Simulation summary

bare ruthenium(0001), reaction [C4H8O3P]H* + RuO4 → [C4H8O3P]ORuO2(OH)* at a full inhibitor layer of butylphosphonic acid (bound by BuPO3H2 → PC4H10O3* + ½ H2; 5.7 per nm²), 1.57 nm² cell by r2SCAN+rVV10 (remark: not checked against measurements; the adsorbed precursor is ionized, so this holds only at about one per cell; the reference layer relaxed to a lower form) → barrier height measured from the adsorbed state 1.38 eV
silicon (100)-(2×1) with a single hydrogen on each dimer atom, etch step (*Si)2Si(OH)2 + H2O(g) + H2O(g) → (*Si)Si(OH)3 + *SiH + H2O(g) (H2O breaking the Si-Si back bond, with a second H2O as the proton's relay; once the site has reacted with 1 H2O), 1.18 nm² cell by HSE06-D3(BJ)//r2SCAN+rVV10 with a CCSD(T) cluster correction (remark: r2SCAN+rVV10 missed its lab check on barriers) → barrier height measured from the adsorbed state 1.58 eV, energy of the transition state relative to the isolated reactants 0.63 eV, reverse reaction barrier with the products still adsorbed 1.74 eV
methylated amorphous SiO₂ with 2.8 Si-CH₃/nm² and 1.4 OH/nm² (model of SiOCH), reaction O-H* + SiMe2(C2H4CF3)(NMe2) → O-SiMe2(C2H4CF3)* + HNMe2 (SiMe2(C2H4CF3)(NMe2) = (dimethylamino)dimethyl(3,3,3-trifluoropropyl)silane), 1.45 nm² cell by rev-vdW-DF2//r2SCAN+rVV10 (remark: r2SCAN+rVV10 missed its lab check on barriers; one patch of a glass that a learned potential made; the slab may have a lower form) → barrier height measured from the adsorbed state 0.50 eV, apparent barrier (transition state vs. separated reactants) -0.38 eV
amorphous Si₃N₄ with surface concentrations [F] = 4.3 nm⁻² and [NH] = 4.3 nm⁻², etch step (*N)SiF3 + H(g) → *N• + SiHF3(g) (H• breaking the last Si-N back bond, from the Si side; once the site has reacted with 2 HF), at a site with one Si that starts bonded to F at 1.57, F at 1.58, F at 1.58 and N at 1.67 Å, whose 1.67 Å bond breaks, 1.16 nm² cell by rev-vdW-DF2//r2SCAN+rVV10 (remark: r2SCAN+rVV10 missed its lab check on barriers; its edge-sharing tetrahedra may be unusually reactive; no saddle was found; one patch of a glass that a learned potential made; one site of one small amorphous model; semilocal DFT tends to lower or remove radicals' barriers; the surface is metastable, as it has a lower form) → barrier height ΔE‡ above the adsorbed pre-reaction complex 0.86 eV, maximum energy increase from any state to any later state along the reaction path, counting desorption 0.86 eV
H-covered Ge(001)-2×1, strained by −3.0% in its plane, reaction H* + H* → H2(g) (recombinative desorption) at the two atoms of one dimer (Ge-H and Ge-H), 2.41 nm² cell by r2SCAN+rVV10 (remark: this method missed its lab check on barriers) → activation barrier 2.21 eV, reverse activation barrier measured from the adsorbed final state 0.88 eV
pristine TiN(100), reaction Ru(tmm)(CO)3 → Ru(tmm)(CO)2* + CO* (Ru(tmm)(CO)3 = tricarbonyl(trimethylenemethane)ruthenium) at a full inhibitor layer of ethanol (bound by EtOH → C2H5O* + ½ H2; 6.7 per nm²), 1.78 nm² cell by r2SCAN+rVV10 (remark: not checked against measurements; its electronic state is in doubt) → barrier height measured from the adsorbed state 2.38 eV
GaP(001) 2×2 surface under H coverage, reaction Mg(C5H5)2(g) + H* → MgC5H5* + C5H6(g) (exchange with a surface group; the molecule's C atom bonds to the surface group's H atom, and the rest of the molecule stays on the surface) at a surface P atom, one H on each dimer, 1.18 nm² cell by ωB97M-V//r2SCAN+rVV10 (remark: not checked against measurements) → ΔE‡ (from the adsorbed state) 1.43 eV, apparent activation energy (TS relative to the separated reactants) 0.57 eV, reverse activation barrier measured from the adsorbed final state 0.89 eV, energetic span δE, max(Ej − Ei) with state j after state i, desorption included 1.43 eV
amorphous HfO₂ surface with an OH density of 6.7 nm⁻², reaction CH3O3S* + H* → MeSO3H at a full inhibitor layer of methanesulfonic acid (bound by MeSO3H + OH* → CH3SO3* + H2O; 4.2 per nm²), 1.19 nm² cell by optB88-vdW//r2SCAN+rVV10 (remark: r2SCAN+rVV10 missed its lab check on layers' densities and losses; a higher saddle may lie on the way; one patch of a glass that a learned potential made) → activation energy 1.13 eV